Crystal, Space group, System, Theory, Remark, Result
Sr3Rh2O6, #167, at a temperature of 600 K, DFT-r2SCAN, -, frequency below which heat is carried in 100 nm grains (50%) 77 cm-1; frequency below which heat is carried in 100 nm grains (90%) 240 cm-1
schiavinatoite (NbBO4), -, n-type carriers, r2SCAN + spin-orbit coupling, -, Seebeck coefficient at 900 K (doping 1e+18 per cm³) -852 μV/K; Seebeck coefficient at 900 K (doping 1e+19 per cm³) -653 μV/K; Seebeck coefficient at 900 K (doping 1e+20 per cm³) -455 μV/K; Seebeck coefficient at 900 K (doping 1e+21 per cm³) -256 μV/K
SnGeS3, #14, positive charge carriers (holes), HSE06 + spin-orbit coupling, -, "highest power factor over relaxation time (with a coefficient of at least 100 microvolt per K, 300 K) 4.4 ×10¹⁰ W/(m K² s); highest power factor over relaxation time (with a coefficient of at least 100 microvolt per K, 600 K) 13 ×10¹⁰ W/(m K² s)"
Ag2CdSnTe3S, #8, -, r2SCAN + spin-orbit coupling, "The undoped crystal's own electrons and holes change the coefficient by 10 μV/K or more up to 10¹⁸ per cm³ at 300 K, up to 10¹⁹ at 600 K and up to 10²⁰ at 900 K, and the second set's often at heavier doping and lower temperature too. Those values, of which some even have their sign reversed, hang on the gap, and on giving electrons and holes the same relaxation time. r2SCAN usually makes a gap too narrow. HSE06 gives these bands a gap of 0.57 eV", "undoped Seebeck coefficient (best conducting, 300 K) -33 μV/K; undoped Seebeck coefficient (best conducting, 600 K) 0 μV/K; undoped Seebeck coefficient (best conducting, 900 K) 22 μV/K; undoped Seebeck coefficient (second, 300 K) -244 μV/K; undoped Seebeck coefficient (second, 600 K) -159 μV/K; undoped Seebeck coefficient (second, 900 K) -135 μV/K"